compound & symmetry & case & functional & result \\
\hline
Mg2RhCoSb2 & C2/c & Fe substituting for Rh, 1 in 4 & HSE06 & N(E) within ~0.4 eV of E$_{F}$ 0.219 states/eV per atom; spin polarisation near the Fermi level 24.15 %; M$_{tot}$ per cell 9.192 Bohr magnetons; largest on-site spin moment 2.888 Bohr magnetons \\
Ga$_{2}$S$_{2}$Se & I4$_{1}$md & neutral vacancy on the S sublattice (V$_{S}$), 40-atom simulation cell & GW (G0W0 from r2SCAN) & computed width of the largest electronic gap close to E$_{F}$ 3.342 eV; computed highest occupied to lowest unoccupied eigenvalue gap 3.342 eV \\
AsSeCl & C2/m & - & HSE12 & computed smallest direct gap 1.967 eV; directional harmonic mean hole mass ⟨1/m$_{h}$*⟩⁻¹ 0.808 mₑ \\
(11-20) Sc$_{2}$AuGa$_{3}$ surface & P3m1 & slab thickness = 4.3 Å & r2SCAN & E$_{surf}$ 1.41 J/m² \\
(100) InPS$_{2}$Se$_{2}$ surface & C2 & slab thickness = 8.8 Å & PBEsol & conduction band minimum below the vacuum level 4.35 eV \\
Cs$_{2}$PoCl$_{2}$Br$_{4}$ & I4/mmm & S-for-Br substitution (S$_{Br}$), sublattice concentration 1/16 & vdW-DF-cx & M$_{tot}$ per cell 1 Bohr magnetons; largest on-site spin moment 0.814 Bohr magnetons \\
Pd$_{2}$AuCuSn$_{4}$ & - & slab model of the (10-10) surface, thickness ~11 Å, Sb replacing the outermost Sn atoms & PBEsol & mean nearest-neighbour distance 2.648 Å; distance between the outermost atomic planes 9.208 Å; substituent–host NN distance in the slab 2.610 Å \\
WCo & R-3m & - & LDA & magnetic moment 0.09 Bohr magnetons per atom \\